Simulation summary

Compound, Symmetry, Case, Functional, Calculated direct band gap [eV]
CdSbO₂F, "P2₁/m, monoclinic", "2D slab, 1 layer", r2SCAN+D3(BJ), 2.957
AuCsSe₃, "C2/c, monoclinic", "(001) surface plane, 7.1 Å film", HSE06, 2.521
InGa2AlSe6, C2/c, -, r2SCAN, 0.677
Cd₂Mg₂STe₃, "Cm, monoclinic", "(010) surface plane, 11.1 Å film", HISS, 2.997
GaAuSe₂, "P4₂/m, tetragonal", "(101) surface plane, 4.4 Å film", HSE06, 3.006
ZnCd₃S₂Se₂, "Amm2, orthorhombic", "(010) surface plane, 10.5 Å film", r2SCAN, 1.574
Ba2InO3Br, P4/nmm, "(100) surface, 6.4 Å film", r2SCAN, 1.929
Al₂Cs₂P₂S, "C2/m, monoclinic", "(110) surface plane, 11.2 Å film", HISS+SOC, 3.037